{"compound": "Ga3Al5As4Sb4", "space_group": "R3m", "system": "S substituting for Sb (site 4 of 4), 1 in 12", "method": "DFT-r2SCAN", "a [Å]": 4.181, "c [Å]": 81.50, "⟨dNN⟩ (dopant site, 4-fold coordination) [Å]": 2.470, "relative change in mean atomic volume [%]": -1.226}
{"compound": "Ti2GaN", "system": "thin film exposing the (11-20) face, ca. 9 Å thick, in the ordered crystal's own setting, outermost Ti sites occupied by Zr", "method": "HSEsol", "largest local magnetic moment (spin contribution) [μB]": 0.108}
{"compound": "VCr2Mn", "space_group": "No. 139", "method": "PET-OMat-S (machine-learned potential)", "bulk modulus K [GPa]": 213}
{"compound": "CdIn4As4Se", "space_group": "No. 160", "system": "point defect S_As (site 1 of 4), 1 of 16 replaced", "method": "DFT-r2SCAN", "remark": "doubtful", "substitution energy E_sub [eV]": -0.20}
{"compound": "TiSnPtS6", "space_group": "No. 146", "system": "two-dimensional structure, 2 layers thick", "method": "rVV10", "remark": "doubtful", "harmonic mean of the directional hole effective masses [m_0]": 0.565}
{"compound": "InGa2AlAs4", "space_group": "No. 25", "system": "point defect Fe_Ga (site 1 of 2), 1 of 8 replaced", "method": "r2SCAN+rVV10", "calculated widest DOS gap near the Fermi level EF [eV]": 0.246, "calculated energy gap between occupied and unoccupied states [eV]": 0.246}
{"compound": "molybdenum disilicide", "space_group": "No. 62", "method": "DFT-HSE06", "remark": "doubtful: it includes the strain energy of another functional's geometry", "formation energy per atom [eV per atom]": -0.53, "measured": "MoSi2 (I4/mmm): formation enthalpy -132 kJ/mol"}
{"compound": "lithium orthoantimonate", "space_group": "No. 13", "system": "(010) face, 12.2 Å thin film", "method": "DFT-HSE06", "calculated lowest direct bandgap [eV]": 3.784}
{"compound": "Pt3TeSSe4", "space_group": "P3", "system": "neutral Te-on-Se antisite (site 2 of 2), 27-atom cell, from the pure elements", "method": "MACE-MPA-0 (machine-learned potential)", "remark": "doubtful: it includes the strain energy of another functional's geometry", "ΔEf [eV]": 0.14}
{"compound": "YCoSi", "space_group": "No. 129", "method": "PET-OMat-S (machine-learned potential)", "V/N [Å³ per atom]": 17.4}
{"compound": "hexagonal Ni3In", "system": "point defect Bi_Ni, 1 of 18 replaced", "method": "PBEsol+DMFT", "largest screened d-shell local moment in the paramagnetic phase [μB]": 0.157, "maximum short-time (τ = 0) d-shell moment [μB]": 1.002}
{"compound": "Pb3P2Se6", "space_group": "No. 147", "method": "PBE0", "calculated Eg [eV]": 1.94}
{"compound": "Sn2Ge2S3Se5", "space_group": "No. 6", "system": "two-dimensional structure, 3 layers thick", "method": "MVS", "remark": "doubtful", "electron affinity (EA) [eV]": 5.69}
{"compound": "SbAs3Te6", "space_group": "P21/m", "system": "Si substituting for As (site 1 of 3), 1 in 12", "method": "HSE06+D3(BJ)", "calculated widest DOS gap near the Fermi level EF [eV]": 0.267, "calculated energy gap between occupied and unoccupied states [eV]": 0.000}
{"compound": "Ba2SrCaSe3S", "space_group": "No. 6", "method": "DFT-PBEsol", "calculated Eg [eV]": 1.81}
{"compound": "Sc4PtNi3", "space_group": "R-3m", "system": "(11-20) surface, 4.5 Å film", "method": "DFT-HSE06", "calculated Eg [eV]": 0.00}